Calculated properties

formula  system  functional  remark  result
substrate-free ZrO$_{2}$ film 6 cation layers thick, cut parallel to the (110) plane of the non-polar Pbcn crystal  indexed on a 5.0 × 5.6 × 5.2 Å cell, bare, held to its symmetry  one-shot HSE06 on r2SCAN+rVV10 orbitals and geometries  not checked against measurements; the Pbcn crystal isn't quite a minimum; keeps its phase only while its symmetry is held  surface formation energy (mean of both faces) 1.39 J m⁻²; relative energy ΔE referenced to monoclinic P21/c bulk 390.1 meV per cation
unsupported (01$\bar{1}$1)-oriented slab of 6 cation layers from the P-3m1 hexagonal polymorph of La$_{2}$O$_{3}$  indexed on a 3.9 × 3.9 × 6.1 Å cell, 2×1 cell, with 1 × (3 O replaced by 2 N) on each face per 55 Å² cell  one-shot HSE06 on r2SCAN+rVV10 orbitals and geometries  not checked against measurements  surface formation energy (mean of both faces, relative to the crystal and free NH3 and H2O at 0 K) 2.68 J m⁻²; energy relative to the bulk hexagonal (P-3m1) phase and free NH3 and H2O at 0 K 762.8 meV per cation; ΔE$_{rxn}$ for the bare film reacting with NH$_{3}$ to release H$_{2}$O, per 3 O exchanged for 2 N (negative = exothermic) 6.853 eV; change in ionization potential relative to the bare film (from the bulk VBM, averaged over both surfaces) -0.79 eV